formula & symmetry & system & theory & remark & result & experiment \\
\hline
MgPd5 & Cmmm & +2.4% biaxial strain in the (001) plane & HSE06 & without LO-TO splitting & top optical phonon 252 cm-1 & - \\
CdMgO$_2$ & R3m, rhombohedral & +3.6% (0001) biaxial strain & mBJ & - & computed band gap 2.46 eV & - \\
ZnPd$_2$Ta & P4/mmm, tetragonal & - & PBEsol & - & bulk modulus 194 GPa & - \\
LaBaNO & R3m, rhombohedral & +1% (10-10) biaxial strain & TM & - & computed smallest direct gap 0.958 eV & - \\
TaNb$_7$ & I4/mmm, tetragonal & - & PBEsol & - & density 9.845 g/cm³; mean distance to the nearest neighbour 2.826 Å; lattice constant a 4.622 Å; lattice constant c 13.13 Å; mean distance from the Ta site to its 8 nearest neighbours 2.837 Å & - \\
ZnAu$_2$GeS$_3$Te & Cm, monoclinic & - & SevenNet-0 (machine-learned potential) & doubtful: it relaxed to a cell whose proportions differ from the given one's by over 8% & lowest optical phonon at the zone centre (negative if imaginary) 30.70 cm⁻¹ & - \\
In2AlBAs4 & Amm2 & - & PBEsol & - & elastic Debye temperature 303.8 K & - \\
AlHfSe & P4/nmm, tetragonal & - & PBEsol & - & volume 18.8 Å³/atom & - \\
CdCa$_2$O$_3$ & Immm, orthorhombic & - & HSE06 & - & computed smallest direct gap 2.308 eV & - \\
TiNi5 & Cmmm & - & SOGGA & - & elastic Debye temperature 503.5 K & - \\
NbTaLu$_2$O$_8$ & I-4, tetragonal & - & r2SCAN & - & volume 11.9 Å³/atom & - \\
Ga$_2$AlInO$_6$ & Cm, monoclinic & - & GW (G₀W₀@HSE06) & - & computed band gap 5.00 eV & - \\
ZnMg$_3$O$_4$ & P4/nmm, tetragonal & - & r2SCAN & - & volume 9.4 Å³/atom & - \\
α-O & C2/m & - & rev-vdW-DF2 & - & lowest optical phonon at the zone centre (negative if imaginary) 20.08 cm⁻¹ & - \\
Ga$_7$InSe$_6$S$_2$ & P3m1, trigonal & at 0.5 GPa & LDA & - & computed band gap 0.67 eV & - \\
wurtzite CdSe & P6$_3$mc, hexagonal & - & DD-RSH-CAM & - & computed band gap 2.00 eV & band gap = 1.74 eV (hexagonal) \\
In$_2$AsAlSb$_4$ & Pm, monoclinic & - & r2SCAN & - & computed band gap 0.00 eV & - \\
GeSi$_6$C & P3m1, trigonal & +1.5% (0001) biaxial strain & r2SCAN & - & density of states within about 0.2 eV of the Fermi level 0.055 states/eV per atom; energy relative to the unstrained cell 5.671 meV/atom; mean in-plane stress, positive in tension 3.304 GPa & - \\
ZnTiZr & P4/nmm, tetragonal & - & PBEsol & - & lowest optical phonon at the zone centre (negative if imaginary) 87.40 cm⁻¹; resistivity from phonons at 300 K (in the basal plane) 53.29 μΩ cm; resistivity from phonons at 300 K (along c) 131.0 μΩ cm; electron-phonon coupling constant λ 0.792; electrons' mean free path at 300 K 1.782 nm & - \\
GaIr$_2$Nb & I4/mmm, tetragonal & - & HSE06 & - & energy of formation -0.75 eV/atom & - \\
ZnAsP & I2$_1$2$_1$2$_1$, orthorhombic & - & HSE06 & - & lowest optical phonon at the zone centre (negative if imaginary) 85.49 cm⁻¹ & - \\
Na$_2$GeBr$_2$Cl$_2$ & Cmmm, orthorhombic & - & TM & - & hole mass (harmonic mean over directions) 1.102 m_e & - \\
Sb$_3$Te$_2$ & R-3m, rhombohedral & - & PBEsol & - & lowest optical phonon at the zone centre (negative if imaginary) 50.09 cm⁻¹ & - \\
Nb$_3$Zr$_4$ & I4/mmm, tetragonal & - & HSE06 & - & density of states within about 0.2 eV of the Fermi level 1.497 states/eV per atom & - \\
WC-type RuB & - & - & r2SCAN & - & phonon-limited resistivity at 300 K 6.6 μΩ cm & - \\
TeAsCl & P6$_3$mc, hexagonal & +2.4% [1-100] uniaxial strain & r2SCAN+D3(BJ) & - & volume 27.1 Å³/atom & - \\
Mg$_2$GeO$_4$ & P-3m1, trigonal & - & r2SCAN+D3(BJ)-ATM & doubtful: it includes the strain energy of another functional's geometry & energy of formation -2.53 eV/atom & - \\
IrV$_2$C & R3m, rhombohedral & +0.5% [11-20] uniaxial strain & LDA & - & density of states within about 0.2 eV of the Fermi level 0.628 states/eV per atom; mean Fermi velocity 2.972 10⁵ m/s & - \\
InTl$_2$CsBr$_4$ & P2/m, monoclinic & - & LDA & doubtful: it includes the strain energy of another functional's geometry & energy of formation -1.21 eV/atom & - \\
L12 Ir$_3$Nb & - & +0.75% (001) biaxial strain & PBEsol+DMFT & - & largest lasting moment of a d shell in the paramagnet 0.040 μB; largest instantaneous moment of a d shell 1.691 μB; mass enhancement of the quasiparticles 1.011 & - \\
Al$_5$Ni$_2$IrRu$_2$ & P4mm, tetragonal & +3% strain along [100], no Poisson relaxation & PBEsol & - & density of states within about 0.2 eV of the Fermi level 0.439 states/eV per atom; energy relative to the unstrained cell 10.23 meV/atom; uniaxial stress, positive in tension 8.344 GPa & - \\
Bi$_5$AlIn$_4$ & I-4, tetragonal & - & LDA & doubtful: it includes the strain energy of another functional's geometry & energy of formation 0.05 eV/atom & - \\